DFT results

an O vacancy with added 2 H near the interface of amorphous Al2O3 on amorphous InGa3Zn2O8, 0.7 Å into the amorphous Al2O3 from interface 1; DFT-HSE06 (remark: one site in one model; includes a wider rearrangement of the stack; an unsure charge correction; a lower structure may be missing; the passivant doesn't stay bonded at the defect; a nearby site is lower; a lower state of another sort isn't counted; not checked against measurements); binding energy relative to 2 separated H interstitials 4.1 Å deep in amorphous Al₂O₃ (positive for binding), with the Fermi level at the a-InGa₃Zn₂O₈ VBM: 0.11 eV; interstitial-H binding energy (positive if bound) relative to 2 separate H_i 4.1 Å into amorphous Al₂O₃, Fermi energy at the a-InGa₃Zn₂O₈ gap center: 0.11 eV; binding energy (positive if bound) relative to 2 separate atoms of interstitial H 4.1 Å into the amorphous Al₂O₃, Fermi level at the CBM of amorphous InGa₃Zn₂O₈: 0.11 eV